When Cd3Zn2Se3STe [No. 8] is calculated with HSE, the minimum first-shell distance around Cd is 2.559 Å and the distance from cadmium to the furthest atom in its first coordination sphere is 2.808 Å.
When Rb2PbCd2Se4 [C2/m] is calculated with r²SCAN, the minimum first-shell distance around Cd is 2.583 Å and the distance from cadmium to the furthest atom in its first coordination sphere is 2.796 Å.